DFT results

According to MACE-MPA-0 (machine-learned potential), a (010)-oriented orthorhombic B1 Ni2 Pd1 surface (space group Cmcm) (d_slab = 8.3 Å) has a specific surface energy of 1.92 J/m^2.
At the HSE level, a (001)-oriented MnP-type RhSb surface (d_slab = 12.6 Å) shows an electronic density of states near the Fermi level (within about 0.2 eV) of 0.290 states/eV per atom.
At the r²SCAN level, a neutral Po vacancy in LaPo (space group Fm-3m) (32-atom cell) shows a mean radial displacement of the defect's first coordination shell (positive outward) of -0.151 Å and a maximum host-atom displacement Δr_max of 0.151 Å.
At the GGA-PBEsol level, a neutral Co vacancy in MgCoNi2C (space group P4/mmm) (30-atom cell, from the pure elements) shows a ΔEf of 1.11 eV.
According to HSE, the (10-11) surface of MgPt3Ga3 (space group R-3) (11.0 Å film) has an electronic density of states near the Fermi level (within about 0.2 eV) of 0.260 states/eV per atom.
According to DD-r²SCANH, Sn substituting for As in rhombohedral As2 Cu3 Fr3 (space group R-3m) (1 in every 8 substituted) has a calculated HOMO-LUMO gap of 1.015 eV, a total magnetization of the cell of 1 μB and a largest local spin magnetic moment μ_spin of 0.233 μB.
According to PBEsol+D3(BJ), Hg substituting for Ga (site 2 of 2) in rhombohedral As4 Ga2 In3 Sb1 (space group R3m) (1 in every 8 substituted) (remark: doubtful: it includes the strain energy of another functional's geometry) has a substitution energy of 0.95 eV.
At the GGA-PBEsol level, TiWRu3Co3 (space group P-4m2) shows an electronic density of states near the Fermi level (within about 0.4 eV) of 1.103 states/eV per atom.
According to r²SCAN+SOC, Hf substituting for Zr in Zr2Zn3Al3 (space group Pmmm) (1 in 8) has an electronic density of states near the Fermi level (within about 0.4 eV) of 0.273 states/eV per atom.
According to BEEF-vdW, a (10-11)-oriented hexagonal Co6 Sn6 Ti1 surface (space group P6/mmm) (d_slab = 12.0 Å) (remark: doubtful) has a total magnetic moment per atom of 0.06 μ_B/atom.
At the r²SCAN level, a (100)-oriented tetragonal As2 K1 O1 Rb1 Sc2 surface (space group I4mm) (d_slab = 4.3 Å) shows a specific surface energy of 0.71 J/m^2.
According to r²SCAN, a (10-10)-oriented hexagonal Ge3 La2 Mg6 surface (space group P-62m) (d_slab = 21.3 Å) has an electronic density of states near the Fermi level (within about 0.2 eV) of 0.278 states/eV per atom.
According to r²SCAN+D4, a neutral Cu vacancy (site 2 of 4) in AgCu8In3 (space group P3m1) (36-atom cell) has an electronic density of states near the Fermi level (within about 0.4 eV) of 0.304 states/eV per atom.
At the GGA-PBEsol level, orthorhombic Hf1 Pd2 Si2 W1 (space group Pmn2_1) shows a mean interatomic distance between hafnium and its 15 nearest neighbouring atoms of 2.964 Å.
At the r²SCAN level, In substituting for Ga in tetragonal Co4 Ga1 Ge3 Y2 (space group P-4m2) (1 in every 4 substituted) shows a lattice parameter along the a axis of 3.989 Å, a length of lattice vector c of 9.836 Å, a doped-site bond distance d_avg, averaged over the 4 nearest neighbours of 2.526 Å and a ΔV_atom/V_atom of 1.130 %.
At the TPSS level, Pb substituting for Si (site 1 of 8) in GeSi8C (space group R3m) (1 in 32) (remark: doubtful: it includes the strain energy of another functional's geometry) shows a substitution energy of 2.22 eV.
At the r²SCAN+SOC level, a neutral Sr-on-Ca antisite in Sr2CaAu2 (space group P4/mbm) (40-atom cell, from the pure elements) (remark: doubtful: it includes the strain energy of another functional's geometry) shows a ΔEf of 0.13 eV.
According to r²SCAN, Y substituting for Ba (site 1 of 2) in monoclinic Ba2 O3 Zn1 (space group C2/c) (1 in every 8 substituted) has a total magnetization of the cell of 0.938 μB and a largest local spin magnetic moment μ_spin of 0.057 μB.
At the N12 level, a (110) slab of Ag3 Pt2 (approx. thickness: 9 Å, orientation: {210} (parent cubic basis)) shows a vacuum work function of 4.43 eV.
According to GGA-PBEsol, a neutral Ti-on-Ni antisite in tetragonal Cu1 Ni2 Ti1 (space group P4/mmm) (calculated in a cell of 32 atoms) has an electronic density of states near the Fermi level (within about 0.4 eV) of 0.639 states/eV per atom, a spin polarization ratio near the Fermi energy of 5.08 %, a total magnetization of the cell of 1.897 μB and a largest local spin magnetic moment μ_spin of 0.601 μB.
At the MS1 level, orthorhombic Fe4 Pd2 Pt3 (space group Fmm2) (remark: doubtful: the cells may differ in a second way, such as a distortion that only some of them made, so their differences needn't come from the stated change) shows a total magnetic moment per atom of 1.59 μ_B/atom.
At the DFT-LDA level, the (11-20) face of rhombohedral SrGeF6 (strontium hexafluorogermanate) (space group R-3m) (d_slab = 7.1 Å) shows a calculated E_gap of 5.92 eV.
At the rVV10 level, a neutral Te-on-S antisite (next to 3 Bi and 3 Sb) in monoclinic Bi3 S3 Sb1 Te3 (space group Cm) (calculated in a cell of 30 atoms) shows a calculated largest Eg near the Fermi energy of 0.517 eV and a calculated HOMO-LUMO gap of 0.517 eV.
According to HSE, a (100)-oriented tetragonal Ca4 N1 Pd2 surface (space group I4/mmm) (d_slab = 9.3 Å) (remark: doubtful: the k-mesh, or the interpolation on it, may be too coarse) has an electronic density of states near the Fermi level (within about 0.2 eV) of 0.293 states/eV per atom.
At the SOGGA level, a (110)-oriented tetragonal Ag2 Al1 Y3 surface (space group P4/mmm) (d_slab = 10.1 Å) shows an electronic density of states near the Fermi level (within about 0.2 eV) of 0.945 states/eV per atom.
According to r²SCAN, LaPtPdIn (space group P63mc) has an electronic density of states near the Fermi level (within about 0.2 eV) of 0.508 states/eV per atom.
According to N12, a neutral Au-on-Rh antisite in tetragonal Au2 Rh1 Y1 (space group I4/mmm) (36-atom cell, chemical potentials of the pure elements) (remark: doubtful: it includes the strain energy of another functional's geometry) has a ΔEf of -0.32 eV.
At the GGA-PBEsol level, a neutral As-on-Ga antisite in monoclinic ordered Ga0.5Al0.5As (space group Cm) (40-atom cell, chemical potentials of the pure elements) shows a ΔEf of 0.37 eV.
At the r²SCAN+D3(BJ)-ATM+SOC level, Cd substituting for Mg in tetragonal Al3 Ca2 Mg1 Pt4 (space group P-4m2) (1 in every 4 substituted) shows a substitution energy of 0.80 eV.
At the r²SCAN level, Ga substituting for Al in tetragonal NiAl (nickel monoaluminide) (space group I4_1/amd) (1 in every 18 substituted) shows a substitution energy of 0.47 eV.
According to GGA-PBEsol, a (001) slab of La5 Mg6 Sr1 (approx. thickness: 8 Å, orientation: {110} (parent cubic basis), substitution: Lu for outermost La) (remark: doubtful) has an electronic density of states near the Fermi level (within about 0.2 eV) of 1.147 states/eV per atom.
According to r²SCAN, tetragonal Ca1 Cs4 F5 (space group I4/m) has an E_f of -2.98 eV atom⁻¹.